Simulation summary

LAK on r2SCAN geometries gives a Ga atom (bonded to 5 O; to 4 O without the defect; 2.52 Å from the defect) at an O vacancy (charge +2; the missing O was bonded to 2 Ga and 1 Zn; nearest metals Zn at 2.3 Å, Ga at 2.5 Å, Ga at 2.7 Å, In at 3.3 Å and Ga at 3.8 Å) in low-density non-crystalline InGaZnO4 (mass density 5.24 g/cm³) (remark: such values missed their lab check; a learned potential made the glass; includes a lasting rearrangement of the glass) a ⁷¹Ga C_Q of 19.5 MHz.